Task: estimate the r2SCAN on r2SCAN+rVV10 geometries result for an O atom (in a molecule with no bond to the surface; bonded to H and C; donating an H bond to O) of intact adsorbed tBuCOOH on α-cristobalite SiO2(101) with 4.9 single silanols per nm² (coverage 0.61 per nm²).
Answer: Bader charge of O (ground state) -1.23 e, Bader charge of O (with the core hole, counting its charge) -0.76 e and adsorbate's gain of Bader electrons with the core hole (which overstates the charge transfer) 0.10

Task: estimate the r2SCAN on r2SCAN+rVV10 geometries result for a surface O atom (bonded to 2 Hf, and to Hf of the adsorbate; 0.7 Å below the adsorbate-free surface's top heavy atom; one of 2 alike) beside the adsorbed product of the step O-H* + O-HfI3* → (O)2HfI2* + HI (earlier: HfI4 binds at O-H and loses I as HI) on hydroxylated monoclinic HfO2(-111), with 2.3 terminal OH and 2.3 bridging OH per nm² (coverage 0.76 per nm²) (remark: the product may have lower forms).
Answer: Bader charge of O (ground state) -1.28 e, Bader charge of O (with the core hole, counting its charge) -0.78 e and range of the initial-state O 1s shifts over the like atoms (highest less lowest) 0.29 eV